Calculated properties

[DD-RSH-CAM with spin-orbit coupling] MgBi2O4 [C2/m]: calculated DD-RSH-CAM minimum direct gap minus fundamental gap = 0.50 eV